{"formula": "YTeH", "sg": "P-6m2", "case": "-2.4% uniaxial strain along [0001]", "xc": "DFT (r2SCAN)", "calculated band-gap energy [eV]": 1.76}
{"formula": "NiSr", "sg": "P63/mmc, No. 194", "case": "keeping the BaNi lattice", "xc": "HSE03", "calculated band-gap energy [eV]": 0.00}